Calculated properties

Q: What does r2SCAN give for Cs₆NpO₆ (R-3)?
A: The atomic volume is 25.0 A^3/atom.